Computed values

r²SCAN+rVV10 predicts that polar orthorhombic (Pca2_1) ZrO₂, La on 12.5% of cation sites, Ge on 6.25% of cation sites, compensating O vacancies on 3.12% of O sites (cell and ions relaxed to zero stress, single Zr₂₆La₄Ge₂O₆₂ SQS cell) (remark: the polar phase is strongly distorted; a more distorted form of the stress-free polar phase is lower) has an average Bader charge of La of 2.16 e, an average Bader charge of Zr of 2.68 e, an average Bader charge of Ge of 2.46 e and an average Bader charge of O of -1.34 e.